Calculated properties

HSE06 hybrid DFT run on Sr3Ga2P4 (C2/c, no. 15) finished: calculated minimum direct band gap = 1.87 eV, calculated band gap with SOC = 1.77 eV
the study of doping limits (r2SCAN, against HSE06's band edges) run on Mg3In2S6 (C2/m, no. 12) finished: p-type dopability limit above the valence band edge = 1.21 eV, n-type Fermi-level limit below EC = 0.35 eV
HSE06 hybrid DFT run on In3AlP4 (P-43m) finished: total magnetic moment per atom = 0.00 μB per atom
r2SCAN meta-GGA run on Ba2PbO3 (P21/c, no. 14) finished: V/N = 21.0 Å³ per atom
HISS run on TiMoN2 (Pmmn) finished: calculated bandgap energy Eg from HISS = 0.00 eV
DFT-LDA run on CaHf(BO3)2 (R-3, no. 148) finished: shear modulus μ = 62 GPa, tensile modulus = 162 GPa
r2SCAN+rVV10, with faces that a learned potential relaxed and DFT didn't run on BaLa5Se8 (I-4, no. 82), face: (0 0 1) finished: formation energy of a 5 nm nanoparticle from MLIP-relaxed slabs (no DFT relaxation) = -2.180 eV/atom
r2SCAN meta-GGA run on YMgPd (P-62m, no. 189) finished: density ρ = 5.62 g/cm^3, decomposition energy ΔEd (compound minus competing phases) = -18 meV/atom, cohesive energy Ec = 4.01 eV/atom, DOS(EF) = 0.82 per eV per atom
r2SCAN meta-GGA run on Sc2CoCuSn2 (Pmc21, no. 26), (011) facet finished: molecular CH4 adsorption energy (DFT, r2SCAN) = -0.27 eV
r2SCAN+rVV10 run on K6HgCl8 (Fm-3m, no. 225) finished: calculated band gap = 3.28 eV
G0W0 from r2SCAN run on SrZrO3 (R3m, no. 160) finished: one-shot GW band gap = 5.62 eV
r2SCAN meta-GGA run on ThB2C (R-3m, no. 166) finished: E_f = -0.59 eV/atom
r2SCAN meta-GGA run on Hf2Sn (I4/mcm) finished: shear modulus μ = 68 GPa, tensile modulus = 172 GPa
HSE06 hybrid DFT run on Na2MgSiO4 (Pc, no. 7) finished: calculated minimum direct band gap = 5.69 eV, density ρ = 2.66 g/cm^3, decomposition energy ΔEd (compound minus competing phases) = -17 meV/atom
r2SCAN0 run on SrPdZr7O16 (P1, no. 1) finished: calculated band gap = 4.13 eV
HSE06 hybrid DFT run on PbLaO2Cl (I4mm, no. 107) finished: calculated band gap = 3.98 eV
RPBE run on Mn3As (Cmcm, no. 63), (010) facet (remark: relaxed again to a volume 10% smaller than its try's) finished: RPBE ΔE_ads(*O) = 1.01 eV, RPBE ΔE_ads(*N) = 1.38 eV, difference in energy of adsorption (N minus O) at the GGA-RPBE level = 0.365 eV
r2SCAN+rVV10 run on Hf2SiAsTe2 (P-4m2, no. 115) finished: density ρ = 8.63 g/cm^3, cohesive energy Ec = 5.22 eV/atom, DOS(EF) = 0.21 per eV per atom
r2SCAN+rVV10 run on Si24TeSe47 (P1, no. 1), (01-1) facet finished: surface formation energy = 0.13 J/m²
r2SCAN meta-GGA run on Fe7Ni3 (C2/m), (30-1) surface finished: E_vac − EF = 4.79 eV
r2SCAN0 run on RhHf7(P2O7)8 (P1, no. 1) (remark: the magnetic order is undecided) finished: maximum on-site magnetic moment = 0.58 μB, Js = 0.01 T
r2SCAN+rVV10, against HSE06's band edges run on AgMg2GaTe4 (I-42m), Zn on Ga's site finished: donor transition level below the conduction band minimum = 2.02 eV, acceptor ionization energy ΔEA from the valence band edge = 0.16 eV, deepest defect energy level (above the VBM or below the CBM, whichever is closer) = 0.16 eV
r2SCAN meta-GGA run on Ba2Bi2O5 (P21/c, no. 14), neutral O vacancy (V(O)), μ_O at the O-rich limit finished: defect formation energy = 3.45 eV
r2SCAN+rVV10 run on Y4GeS3 (R-3m, no. 166) finished: E_f = -2.01 eV/atom